rhombohedral Ga₄P₃Sb in R3m, neutral vacancy on the P sublattice (V_P) (site 2 of 3), 32-atom cell, from the pure elements; PET-OMat-S (machine-learned potential); E_f: 3.04 eV
(112̄0)-oriented rhombohedral Bi₂PtSe surface in R3̄m, 7.9 Å film; optB86b-vdW; work function Φ: 4.46 eV
FeSeO4 in Pmn21, (100) surface, 11.9 Å film; DFT (PBEsol) (remark: not the ground state); γ_surf: 0.40 J m-2
Pt8Ga in I4/mmm; r2SCAN+SOC; density of states N(E) averaged over approximately EF ± 0.4 eV: 0.896 states/eV per atom
Ba2YO3F in P4/nmm, (100) surface, 10.8 Å film; HSE12s; EA: 1.00 eV
orthorhombic NiZr₁₂Si₁₁ in Imm2; DFT (r2SCAN); density of states N(E) averaged over approximately EF ± 0.4 eV: 0.420 states/eV per atom
(010)-oriented monoclinic AlInPAs surface in Cm, 4.1 Å film; DFT (PBEsol); ionisation energy: 5.54 eV
monoclinic CaSr₂BaSe₄ in P2/m, neutral Ca-on-Sr antisite (Ca_Sr) (site 1 of 2), 32-atom cell, from the pure elements; DFT (PBEsol); E_f: 0.30 eV
(001)-oriented orthorhombic Au₂TlRbI₄ surface in I222, 4.3 Å film; hybrid DFT (HSE06); EA: 2.51 eV
D022 tantalum trialuminide, Hg on the Al site (Hg_Al) (site 1 of 2), 1 in 27; DFT (PBEsol); density of states N(E) averaged over approximately EF ± 0.4 eV: 0.211 states/eV per atom
PtHf₃S₈, neutral vacancy on the S sublattice (V_S) (site 4 of 4) in a sheet, 36-atom cell; hybrid DFT (HSE06); computed largest eigenvalue gap in the neighborhood of the Fermi level: 2.076 eV; computed HOMO-LUMO gap: 2.076 eV
tetragonal La₈Si₅As in I4̄, neutral As-on-Si antisite (As_Si) (site 1 of 2), 28-atom cell; r2SCAN+SOC; density of states N(E) averaged over approximately EF ± 0.4 eV: 0.664 states/eV per atom